Simulation summary

Compound	System	Theory	Remark	Result
clean Ru(0001)	C atom (bonded to H and 2 C, and to Ru of the surface) of intact adsorbed 2,2,6,6-tetramethyl-3,5-heptanedione (enol), coverage 0.63 per nm²	PBEsol ΔSCF on r2SCAN+rVV10 geometries	not checked against measurements	core-level C 1s binding-energy shift (relative to C bonded to H and 2 C in gaseous Hthd, after adding the adsorbate-free surface's work function) -0.32 eV
monoclinic HfO2	(Lu_Hf–Ti_Hf) defect complex, charge +1, spin 1, about C1 symmetry, nucleus: Ti with 7 O at 1.82 to 2.22 Å, part of the defect, 2.08 Å from the atom with the most spin	r2SCAN on HSE06 geometries	transition-metal guests' couplings missed their lab check; the orbital term is left out, and may be large; in a test radical the isotropic part was over 25% off the all-electron value	axial ⁴⁷Ti hyperfine coupling b (A∥ = a + 2b) -0.12 MHz